DFT results

gaseous Pt(CO)2(py), name: dicarbonyl(pyridine)platinum
functional: ωB97X-D3(BJ)
Pt partial atomic charge (Hirshfeld): 0.05 e
stockholder (Hirshfeld) charge on each carbon monoxide ligand: -0.12 e
Hirshfeld charge of the py ligand: 0.19 e